Simulation summary

Formula, System, Theory, Remark, Result
amorphous SiO2 with a surface Si-CH3 density of 4.1 nm⁻², "C atom (in a molecule with no bond to the surface; bonded to H and 2 C; one of 5 alike) of intact adsorbed benzaldehyde, adsorbate coverage of 0.69 per nm²", r2SCAN+rVV10, "one small patch, and a learned potential made the glass; at best metastable, as a reacted form is lower", d_C-H 1.08 angstrom; min. C-C bond distance 1.38 angstrom; max. C-C bond distance 1.40 angstrom; height above the topmost non-hydrogen atom of the adsorbate-free surface 0.0 angstrom
bare Mo(110), "C atom (bonded to H and 2 C, and to Mo of the surface; one of 4 alike) of intact adsorbed MgCp2, coverage 0.89 per nm²", r2SCAN+rVV10, "partly dissociated, with a bond stretched by over 18%", d_C-H 1.09 angstrom; min. C-C bond distance 1.43 angstrom; max. C-C bond distance 1.48 angstrom; adsorbate–surface C–Mo bond length 2.31 angstrom; height above the topmost non-hydrogen atom of the adsorbate-free surface 2.4 angstrom